monoclinic F8SnZn3 (#8) by r2SCAN (remark: elastically unstable) → elastic stiffness constant C44 9.3 GPa, elastic stiffness constant C55 9.3 GPa, elastic stiffness constant C66 -1.4 GPa, elastic stiffness constant C15 -10.4 GPa, elastic stiffness constant C25 -1.2 GPa, elastic stiffness constant C35 -3.7 GPa